bare W(110), dichlorobis(cyclopentadienyl)hafnium adsorbed on a full inhibitor layer of acetic acid (bound by AcOH → C2H3O2* + ½ H2; 7.4 per nm²), 1.48 nm² cell by transition-state theory on optB88-vdW//r2SCAN+rVV10 (remark: not checked against measurements; with estimated vibrations) => log10 of the rate coefficient for molecular desorption in s⁻¹ at 150 °C 11.1, log10 of the rate coefficient for molecular desorption in s⁻¹ at 250 °C 12.4